OSc3Zn (space group Pm-3m, no. 221); r2SCAN, harmonic; lowest optical phonon at Γ (negative if imaginary) by r2SCAN 144 cm⁻¹; highest phonon at Γ without the LO shift by r2SCAN 506 cm⁻¹; lowest phonon among the waves that double the cell (negative if imaginary) by r2SCAN 32 cm⁻¹; most imaginary phonon (negative, or 0 if there is none) by r2SCAN 0 cm⁻¹; top of the phonon spectrum by r2SCAN 506 cm⁻¹; mean phonon frequency by r2SCAN 242 cm⁻¹